tetragonal tungsten silicide [I4/mmm], free-standing wire, 0.82 nm across and running along [110],, 18 atoms/cell, cell formula W6Si12 / PBEsol on rescaled r2SCAN geometries (remark: not checked against measurements; partly reconstructed from the ideal cut) / excess energy with respect to bulk at 0 K: 0.963 eV/atom / energy relative to bulk, normalised to the nominal surface area (T = 0 K): 2.37 J/m2
cubic PtAl [P213], free-standing wire, 1.09 nm across and running along [111],, 54 atoms/cell, cell formula Al27Pt27 / RPBE on rescaled r2SCAN geometries (remark: not checked against measurements; partly reconstructed from the ideal cut) / excess energy with respect to bulk at 0 K: 0.582 eV/atom / energy relative to bulk, normalised to the nominal surface area (T = 0 K): 1.70 J/m2